First-principles data

r²SCAN gives Ag$_{17}$Pt$_9$As (#160) a ρ$_{calc}$ of 13.65 g/cm^3, an energy relative to competing phases of 41 meV per atom, a cohesive energy E$_c$ of 3.85 eV atom⁻¹ and a total DOS at the Fermi energy of 0.43 per eV per atom.
r²SCAN gives CrGa$_{16}$Bi$_7$S$_{32}$ (#79) a ρ$_{calc}$ of 4.43 g/cm^3 and a cohesive energy E$_c$ of 3.57 eV atom⁻¹.
r²SCAN gives Ti$_2$Ge (#194) a ρ$_{calc}$ of 5.96 g/cm^3, an energy relative to competing phases of 62 meV per atom, a cohesive energy E$_c$ of 5.01 eV atom⁻¹ and a total DOS at the Fermi energy of 0.08 per eV per atom.
r²SCAN gives orthorhombic TmPd2Si (Pnma) a ρ$_{calc}$ of 9.98 g/cm^3, an energy relative to competing phases of -9 meV per atom and a total DOS at the Fermi energy of 0.31 per eV per atom.
r²SCAN predicts that RuNdGe (#129) has a ρ$_{calc}$ of 8.31 g/cm^3, an energy relative to competing phases of -33 meV per atom and a total DOS at the Fermi energy of 0.79 per eV per atom.
r2SCAN+rVV10 predicts that BiSb$_3$Te$_6$ (#160) has a ρ$_{calc}$ of 6.63 g/cm^3, an energy relative to competing phases of 1 meV per atom and a cohesive energy E$_c$ of 2.74 eV atom⁻¹.
r²SCAN gives Sr17MnCu18P18 (P3m1) a ρ$_{calc}$ of 4.86 g/cm^3, an energy relative to competing phases of 24 meV per atom, a cohesive energy E$_c$ of 3.96 eV atom⁻¹ and a total DOS at the Fermi energy of 0.06 per eV per atom.
r²SCAN predicts that Pt$_3$Lu$_5$ (#193) has a ρ$_{calc}$ of 13.74 g/cm^3, an energy relative to competing phases of 29 meV per atom, a cohesive energy E$_c$ of 5.94 eV atom⁻¹ and a total DOS at the Fermi energy of 0.77 per eV per atom.
r²SCAN gives TaMo4 (I4/mmm) a ρ$_{calc}$ of 11.68 g/cm^3, an energy relative to competing phases of -2 meV per atom, a cohesive energy E$_c$ of 6.19 eV atom⁻¹ and a total DOS at the Fermi energy of 0.37 per eV per atom.
r2SCAN+rVV10 predicts that MgAs$_4$ (#92) has a ρ$_{calc}$ of 4.68 g/cm^3, an energy relative to competing phases of -41 meV per atom and a cohesive energy E$_c$ of 3.11 eV atom⁻¹. When MgAs4 (P41212) is measured, the density is 4.62 g/cm³.
r²SCAN gives MgO (#216) a ρ$_{calc}$ of 2.82 g/cm^3, an energy relative to competing phases of 151 meV per atom and a cohesive energy E$_c$ of 5.10 eV atom⁻¹. In experiments on MgO (Fm-3m), the density is 3.58 g/cm³ (Irtran 5). In experiments on MgO (phase not stated), the cohesive energy is 5.2 eV per atom (atomization enthalpy at 298 K, from measured heats, thermochemical cycle).
r²SCAN gives Gd$_3$NCl$_6$ (#2) a ρ$_{calc}$ of 4.77 g/cm^3, an energy relative to competing phases of -3 meV per atom and a cohesive energy E$_c$ of 4.96 eV atom⁻¹.
r²SCAN predicts that Dy3Ag3As4 (I-43d) has a ρ$_{calc}$ of 8.70 g/cm^3 and an energy relative to competing phases of 319 meV per atom.
r²SCAN gives PdO$_2$ (#164) a ρ$_{calc}$ of 6.49 g/cm^3, an energy relative to competing phases of 17 meV per atom and a cohesive energy E$_c$ of 3.69 eV atom⁻¹. In experiments on PdO2 (rutile, P42/mnm), the density is 7.44 g/cm³ (powder, pycnometric).
r²SCAN gives Au$_{15}$Ag$_{40}$Mo (#1) a ρ$_{calc}$ of 12.55 g/cm^3, an energy relative to competing phases of 54 meV per atom, a cohesive energy E$_c$ of 3.07 eV atom⁻¹ and a total DOS at the Fermi energy of 0.27 per eV per atom.
GGA-PBEsol gives Nb$_2$TaC$_3$ (#12) a ρ$_{calc}$ of 10.14 g/cm^3, an energy relative to competing phases of 13 meV per atom and a total DOS at the Fermi energy of 0.32 per eV per atom.
r²SCAN gives Na3AgSe2 (Ibam) a ρ$_{calc}$ of 3.56 g/cm^3, an energy relative to competing phases of 8 meV per atom and a cohesive energy E$_c$ of 2.86 eV atom⁻¹.
r2SCAN+rVV10 predicts that Sc$_2$CdO$_4$ (#227) has a ρ$_{calc}$ of 4.90 g/cm^3, an energy relative to competing phases of 11 meV per atom and a cohesive energy E$_c$ of 6.18 eV atom⁻¹.
r²SCAN predicts that Nb$_{13}$Ti$_3$ (#221) has a ρ$_{calc}$ of 7.83 g/cm^3, an energy relative to competing phases of 32 meV per atom, a cohesive energy E$_c$ of 6.07 eV atom⁻¹ and a total DOS at the Fermi energy of 1.53 per eV per atom.
r2SCAN+rVV10 predicts that Na$_2$SbBr$_5$ (#5) has a ρ$_{calc}$ of 3.79 g/cm^3, an energy relative to competing phases of 50 meV per atom and a cohesive energy E$_c$ of 2.73 eV atom⁻¹.
r2SCANh predicts that monoclinic Ce2PbC2 (C2/c) has a ρ$_{calc}$ of 7.48 g/cm^3 and an energy relative to competing phases of 41 meV per atom.
r2SCAN+rVV10 gives Pb$_5$S$_2$Br$_6$ (#12) a ρ$_{calc}$ of 6.50 g/cm^3, an energy relative to competing phases of 14 meV per atom and a cohesive energy E$_c$ of 3.28 eV atom⁻¹.
r²SCAN gives SnV$_7$ (#139) a ρ$_{calc}$ of 6.82 g/cm^3, an energy relative to competing phases of 10 meV per atom, a cohesive energy E$_c$ of 4.56 eV atom⁻¹ and a total DOS at the Fermi energy of 0.94 per eV per atom.
r²SCAN predicts that BePt$_2$Ta (#123) has a ρ$_{calc}$ of 17.59 g/cm^3, an energy relative to competing phases of -6 meV per atom, a cohesive energy E$_c$ of 6.54 eV atom⁻¹ and a total DOS at the Fermi energy of 0.38 per eV per atom.
r2SCAN+D4 gives BiSc3S6 (C2/c) a ρ$_{calc}$ of 3.87 g/cm^3 and an energy relative to competing phases of 31 meV per atom.
r²SCAN predicts that Ni$_5$Co$_{24}$ (#217) has a ρ$_{calc}$ of 9.00 g/cm^3, an energy relative to competing phases of 74 meV per atom, a cohesive energy E$_c$ of 4.65 eV atom⁻¹ and a total DOS at the Fermi energy of 0.97 per eV per atom.
r²SCAN gives HfReMn (Amm2) a ρ$_{calc}$ of 14.27 g/cm^3, an energy relative to competing phases of 19 meV per atom, a cohesive energy E$_c$ of 6.05 eV atom⁻¹ and a total DOS at the Fermi energy of 0.58 per eV per atom.
r²SCAN predicts that PtRb$_2$As$_2$ (#63) has a ρ$_{calc}$ of 5.53 g/cm^3, an energy relative to competing phases of 7 meV per atom and a cohesive energy E$_c$ of 3.19 eV atom⁻¹.
r²SCAN predicts that τ-boride Co$_{21}$Ti$_2$B$_6$ has a ρ$_{calc}$ of 8.22 g/cm^3, an energy relative to competing phases of 50 meV per atom, a cohesive energy E$_c$ of 5.25 eV atom⁻¹ and a total DOS at the Fermi energy of 0.79 per eV per atom.
r²SCAN gives CaMg3 (Fm-3m) a ρ$_{calc}$ of 1.81 g/cm^3, an energy relative to competing phases of 44 meV per atom, a cohesive energy E$_c$ of 1.86 eV atom⁻¹ and a total DOS at the Fermi energy of 0.46 per eV per atom.
HSEsol gives Bi3PdTa12O36 (P1) a ρ$_{calc}$ of 8.84 g/cm^3 and an energy relative to competing phases of 58 meV per atom.
r²SCAN predicts that CeCo2GeC (Cmcm) has a ρ$_{calc}$ of 8.11 g/cm^3, an energy relative to competing phases of 33 meV per atom, a cohesive energy E$_c$ of 5.35 eV atom⁻¹ and a total DOS at the Fermi energy of 0.72 per eV per atom.